We ran DFT (PBEsol) on substitutional Fe on the Ni site in C15 ZrNi2 (dopant: Fe, 6.25%) and found that its DOS within ~0.4 eV of E_F is 1.026 states/eV per atom. We ran DFT (PBE) on ordered Ge0.75Sn0.25 in Pmn21 and found that its DOS within ~0.4 eV of E_F is 0.082 states/eV per atom. We ran r2SCAN meta-GGA on substitutional La on the Y site in YB2C2 in P4/mbm (sublattice concentration 1/8) and found that its DOS within ~0.4 eV of E_F is 0.172 states/eV per atom. We ran DFT (PBEsol) on elemental bismuth-V (remark: doubtful) and found that its DOS within ~0.4 eV of E_F is 0.613 states/eV per atom. We ran DFT (PBE) on a neutral Al vacancy in cubic Laves phase yttrium dialuminide (48 atoms per supercell) (remark: doubtful: the average over energy may be far from the value at the Fermi level itself, and can even change the other way) and found that its DOS within ~0.4 eV of E_F is 0.563 states/eV per atom. When substitutional Sc on the Nb site (site 4 of 4) in ordered NbSe1.75Te0.25 in P3m1 (sublattice concentration 1/12) is calculated with DFT (PBE), the DOS within ~0.4 eV of E_F is 0.700 states/eV per atom. We ran DFT (PBE) on ordered LiMg0.75Cd0.25 in R-3m and found that its DOS within ~0.4 eV of E_F is 0.361 states/eV per atom. We ran r2SCAN meta-GGA on a neutral Hf antisite on the Be site (site 2 of 3) in ordered Be5Hf0.5Zr0.5 in P6/mmm (36 atoms per supercell) and found that its DOS within ~0.4 eV of E_F is 0.253 states/eV per atom. Experimentally, Ni3Fe (Cu3Au type (L1_2), Pm-3m) has an ordered moment of 2.97 μB (for Fe, 298 K, neutron diffraction and magnetization). When Ni3Fe in I4/mmm is calculated with DFT (PBE), the DOS within ~0.4 eV of E_F is 0.974 states/eV per atom, the spin polarization ratio near the Fermi energy is -57.96 % and the largest single-site spin moment (m_max) is 2.842 μB. We ran DFT (PBE) on In (indium metal) in I-43m (remark: doubtful) and found that its DOS within ~0.4 eV of E_F is 0.462 states/eV per atom. When a neutral Cu interstitial in Nb2AsP in Imm2 (36-atom cell) is calculated with DFT-LDA (remark: doubtful: the average over energy may be far from the value at the Fermi level itself, and can even change the other way), the DOS within ~0.4 eV of E_F is 0.290 states/eV per atom. We ran DFT (PBEsol) on fluorite-type CoSi2 in Fm-3m and found that its DOS within ~0.4 eV of E_F is 0.341 states/eV per atom. We ran r2SCAN meta-GGA on Pd6Si2Ge in P-6 and found that its DOS within ~0.4 eV of E_F is 0.212 states/eV per atom. When substitutional Bi on the Si site in WSiC2 in P63mc (dopant: Bi, 12.5%) is calculated with DFT (PBE), the DOS within ~0.4 eV of E_F is 0.366 states/eV per atom. We ran PBE+D3(BJ) on Cl substituting for Se (site 2 of 2) in Pt3S2Se4 in P-3m1 (1 in 16) and found that its DOS within ~0.4 eV of E_F is 0.266 states/eV per atom. We ran DFT (PBE) on a neutral La-on-Ir antisite in La2Ir2I in P63/mmc (30-atom cell) (remark: doubtful: the average over energy may be far from the value at the Fermi level itself, and can even change the other way) and found that its DOS within ~0.4 eV of E_F is 0.738 states/eV per atom.